DFT results

[PBEsol] Na2SiO3 (Cmc21), -2.4% biaxial strain in the (010) plane: effective mass of electrons = 0.46 m_e
[PBE] ordered Al₀.₂₅In₀.₅Ga₀.₂₅N (#8), [010]–[100] shear strain: +1.5%: effective mass of electrons = 0.10 m_e
[GLLB-SC] fluorite-type HgF₂, under an applied pressure of 2.5 GPa: effective mass of electrons = 0.39 m_e
[PBE+D3(BJ)] lanthanum lutetium aluminum oxide (LaLuAl₂O₆) (#155), (0001) biaxial strain, ε_∥ = +3%, ε_⊥ = 0: effective mass of electrons = 0.40 m_e
[GLLB-SC] Zn2SnSiO6 (R3): effective mass of electrons = 0.29 m_e
[PBEsol] ordered AlP₀.₅As₀.₅ (#46): effective mass of electrons = 0.30 m_e
[PBE+U] barium lead titanium oxide (BaPbTi₂O₆) (#38): effective mass of electrons = 0.85 m_e
[PBE] gallium aluminum oxide (GaAlO₃) (#8), biaxial ε_∥ = -1%, (001) plane: effective mass of electrons = 0.31 m_e
[rev-vdW-DF2] MoSeTe (P-6m2): effective mass of electrons = 0.70 m_e
[r²SCAN+rVV10] Sn2InTaO6 (P4/mmm): effective mass of electrons = 0.26 m_e
[PBEsol+U] HfTiO4 (P-4m2) (remark: doubtful): effective mass of electrons = 1.09 m_e
[PBE+D3(BJ)] ordered Sn₀.₂₅Ge₀.₅Si₀.₂₅O₂ (#12), ε_[001] = -1%, uniaxial: effective mass of electrons = 0.25 m_e